Simulation summary

Within r2SCAN on HSE06 geometries, Cr on Ge's site in rutile GeO2 (space group P42/mnm) (charge 0, spin 1, about D2h symmetry, nucleus: Ge with 6 O at 1.87 to 1.91 Å, 3.43 Å from the atom with the most spin, mean of 4 alike) is found to have a ⁷³Ge quadrupolar coupling constant of 16.3 MHz and a spin density integrated over the atom's Voronoi cell of 0.003 electrons.